TaW2S3Se3 in Cm, ultrathin sheet, 2 layers / r²SCAN+D3(BJ) (remark: doubtful) / work function 5.34 eV
CsBC4N4 in I41/a, neutral N-on-B antisite defect, 40-atom cell, from the pure elements / GGA-PBEsol / defect formation energy 2.34 eV
MoCr8, thin film exposing the (101) face, about 8 Å thick ({310} on the underlying cubic axes), with W for the outermost Cr / HSE / work function 4.19 eV
InAlO3 in R3, Si incorporated on the Al sublattice (site 2 of 2), 1 in 8 / GGA-PBEsol / substitutional energy 1.81 eV
TiVMoCo in P4mm, (110) facet, 8.5 Å film / LDA / work function 4.74 eV
BeZn3SeS3 in R3m / OFR2 / hole eff. mass (directional harmonic avg.) 0.463 m_0 / energy of mixing ΔE_mix (reference states: BeZn3Se4 and BeZn3S4, both in space group P-43m) 7.449 meV per atom
ordered HfTaTe0.5S1.5Se2 in Cm / PET-MAD-S 1.6 (machine-learned potential) (remark: doubtful: it includes the strain energy of another functional's geometry) / formation energy per atom -1.23 eV/atom
HfSnGe2O8 in C2/m, S incorporated on the O sublattice (next to 1 Ge, 1 Hf and 1 Sn), 1 in 24 / LDA (remark: doubtful: it includes the strain energy of another functional's geometry) / substitutional energy 5.25 eV
Sr2Au2Ge3 in P21/m, Si incorporated on the Ge sublattice (9-fold site), 1 in 12 / GGA-PBEsol / substitutional energy 0.10 eV
La3Sb in Pm-3m / r²SCAN+SOC / electronic DOS in a window of about ±0.4 eV centered on the Fermi energy 1.127 states/eV per atom
YScAgZn in F-43m / r²SCAN / electronic DOS in a window of about ±0.4 eV centered on the Fermi energy 0.774 states/eV per atom
CaPdSeO6 in P312, neutral vacant O site, 27-atom cell / HSE / calculated width of the largest electronic gap close to E_F 2.335 eV / calculated highest occupied to lowest unoccupied eigenvalue gap 2.335 eV